- m-zirconia, Re on the Zr site (ReZr): DD-RSH-CAM d_min(Re–O), q = 0 1.96 Å, Re displacement from the ideal lattice site, charge state 0 0.25 Å, d_min(Re–O), q = -1 2.00 Å, Re displacement from the ideal lattice site, charge state -1 0.24 Å
- alpha-Al2O3 in R-3c, Re on Al's site: DD-RSH-CAM d_min(Re–O), q = +1 1.97 Å, Re displacement from the ideal lattice site, charge state +1 0.03 Å, d_min(Re–O), q = 0 2.00 Å, Re displacement from the ideal lattice site, charge state 0 0.03 Å, d_min(Re–O), q = -1 2.08 Å, Re displacement from the ideal lattice site, charge state -1 0.09 Å
- monoclinic gallium oxide, Re on the Ga site (ReGa), 4i site, CN = 6 (O), mean d = 2.00 Å: r²SCAN d_min(Re–O), q = +1 2.01 Å, Re displacement from the ideal lattice site, charge state +1 0.04 Å
- B-tantalum pentoxide in No. 15, Re on the Ta site (ReTa): DD-RSH-CAM d_min(Re–O), q = -1 1.91 Å, Re displacement from the ideal lattice site, charge state -1 0.13 Å, d_min(Re–O), q = -2 1.95 Å, Re displacement from the ideal lattice site, charge state -2 0.27 Å, d_min(Re–O), q = -3 1.97 Å, Re displacement from the ideal lattice site, charge state -3 0.34 Å
- indium gallium zinc oxide (ZnInGaO4) in No. 160, Re on the Zn site (ReZn): DD-RSH-CAM (remark: this charge state isn't settled) d_min(Re–O), q = +2 1.86 Å, Re displacement from the ideal lattice site, charge state +2 0.19 Å